Calculated properties

tetragonal NiCu$_{4}$Pt$_{2}$Rh (space group I4/mmm) / PET-OMat-S (machine-learned potential) / volume 13.1 Å3/atom